DFT results

HfNb₂Se₆ (C2/m) by rVV10 -> energy of formation -0.92 eV/atom
STe (P1) by TASK -> calculated widest gap near the Fermi level 1.474 eV, calculated gap between filled and empty levels 1.474 eV
Hf₃N₆NbSc₂ (C2/m), Sc(Hf)⁰ (site 2 of 2), simulation box of 36 atoms by DFT (PBEsol) -> density of states within about 0.4 eV of the Fermi level 0.261 states/eV per atom
AsIn₅NP₂Sb (Pm) by DFT (PBEsol) -> density of states within about 0.4 eV of the Fermi level 0.097 states/eV per atom, energy of mixing from In5NAs3Sb and In5NP3Sb in the R3m structure 2.123 meV/atom
CZn (P6₃/mmc) by r2SCAN+rVV10 -> lattice constant a 2.478 Å, lattice constant c 19.64 Å
AgAl₂SiSr(100) surface (Imm2), film thickness 4.2 Å by r2SCAN meta-GGA -> surface energy 1.00 J/m2
AuGaPt₆ (P4/mmm), Hg(Au), site fraction 1/4 by DFT (PBEsol) -> substitution energy -0.16 eV
Al₄Mn₅Ta(101) surface (P4/mmm), film thickness 11.7 Å by MACE-MPA-0 (machine-learned potential) -> surface energy 2.26 J/m2
VMoN (P4/nmm), (100) surface, 7.2 Å film by DFT (PBEsol) -> net moment 0.11 μB/atom
GeSe₄Sn₃ (Pm), Te(Se) (site 1 of 4), site fraction 1/16 by HSE06 hybrid DFT -> calculated widest gap near the Fermi level 1.010 eV, calculated gap between filled and empty levels 1.010 eV
S₄Se₄Sn₂TiZr (P1̄) by OFR2 -> density of states within about 0.4 eV of the Fermi level 0.211 states/eV per atom
Br₆InNaSr₂ (R3) by HSE06 hybrid DFT -> calculated widest gap near the Fermi level 4.205 eV, calculated gap between filled and empty levels 4.205 eV